Computed values

aluminum monoxycarbide (No. 166), (112̄0)-plane biaxial strain: +1% by MACE-MPA-0 (machine-learned potential) => minimum optical phonon frequency ω_min at the Γ point (imaginary modes negative) 126.0 1/cm
InAlSb₂ (indium aluminum antimonide) (No. 160), (0001)-plane biaxial strain: -0.75% by PBEsol => average volume per atom 31.4 Å^3/atom
Heusler LiPd2Ge (Fm-3m) by LDA => average volume per atom 13.0 Å^3/atom
BaPbTe₂ (barium lead telluride) (No. 166) by MS1 => formation enthalpy -1.12 eV/atom
Sr₂MgTeO₆ (No. 12) by OFR2 => formation enthalpy -2.41 eV/atom
AlVO4 (Cmcm) by PET-MAD-S 1.6 (machine-learned potential) => average volume per atom 10.8 Å^3/atom
Ti4MoWC4 (Pm), +1.5% biaxial strain in the (001) plane by r2SCAN (remark: without LO-TO splitting) => highest optical phonon frequency at Γ 690 1/cm
KNaBaSn intermetallic (No. 216) by PET-MAD-S 1.6 (machine-learned potential) (remark: without LO-TO splitting) => highest optical phonon frequency at Γ 139 1/cm
K2N2F (C2/m) by PBEsol => average volume per atom 18.1 Å^3/atom
Zr₂GaSb₃ (zirconium gallium antimonide) (No. 115), shear strain of +2.4% between the [100] and [001] directions by r2SCAN (remark: without LO-TO splitting) => highest optical phonon frequency at Γ 202 1/cm
B2 ruthenium aluminide, (110)-plane biaxial strain: -1% by PBEsol => density of electronic states g(E) within roughly 0.2 eV on either side of the Fermi level 0.763 states/eV per atom, avg. Fermi velocity v_F 5.744 10⁵ m/s, orientationally averaged unscreened plasma frequency 7.964 eV, orientation-averaged ρλ product 5.483 10⁻¹⁶ Ω m², ΔE vs. the undeformed cell 3.586 meV/atom, average in-plane stress (tensile positive) -4.481 GPa
TaRh₇ intermetallic (No. 225) by PBEsol => formation enthalpy -0.28 eV/atom
TaNbAsP (Pmm2), -3% biaxial strain in the (001) plane, other dimensions held by r2SCAN => density of electronic states g(E) within roughly 0.2 eV on either side of the Fermi level 0.106 states/eV per atom, ΔE vs. the undeformed cell 48.80 meV/atom, average in-plane stress (tensile positive) -16.70 GPa
ZrTaNb intermetallic (No. 156) by r2SCAN => density of electronic states g(E) within roughly 0.2 eV on either side of the Fermi level 1.314 states/eV per atom, avg. Fermi velocity v_F 3.014 10⁵ m/s, orientationally averaged unscreened plasma frequency 4.954 eV, intraband plasma energy for polarisation parallel to the basal plane 4.424 eV, Drude plasma frequency for light polarized along c 5.873 eV, orientation-averaged ρλ product 8.268 10⁻¹⁶ Ω m²
GaAlAs₂ (gallium aluminum arsenide) (No. 10), in the unit cell of GaAlP₂ by M06-2X => calculated energy gap 2.57 eV
CMo₂ (No. 164), (101̄0)-plane biaxial strain: -0.75% by HSE06 => density of electronic states g(E) within roughly 0.2 eV on either side of the Fermi level 0.373 states/eV per atom, avg. Fermi velocity v_F 7.809 10⁵ m/s, ΔE vs. the undeformed cell 2.860 meV/atom, average in-plane stress (tensile positive) -5.009 GPa
Ti4Nb7Mo (I4/mmm) by SevenNet-l3i5 (machine-learned potential) => average volume per atom 17.6 Å^3/atom
WMoO₄ (tungsten molybdenum oxide) (No. 65), -2.25% strain applied along the [001] axis by PBEsol => average volume per atom 10.7 Å^3/atom
Hf3Ti2In (Cmmm), at 1.5 GPa by PET-MAD-S 1.6 (machine-learned potential) (remark: without LO-TO splitting) => highest optical phonon frequency at Γ 216 1/cm
Pd₄InGaAl₄ intermetallic (No. 12) by r2SCAN => minimum optical phonon frequency ω_min at the Γ point (imaginary modes negative) 59.45 1/cm
C49 zirconium disilicide by r2SCAN-L => density of electronic states g(E) within roughly 0.2 eV on either side of the Fermi level 0.248 states/eV per atom
Li₂HgSiS₃Te (No. 8) by DD-RSH-CAM => calculated energy gap 2.46 eV
YTaO4 (I-4m2) by r2SCAN (remark: doubtful) => average electron effective mass 0.52 m_e
hexagonal Sb₂Te, (101̄0)-plane biaxial strain: +1.5% by LDA => density of electronic states g(E) within roughly 0.2 eV on either side of the Fermi level 0.074 states/eV per atom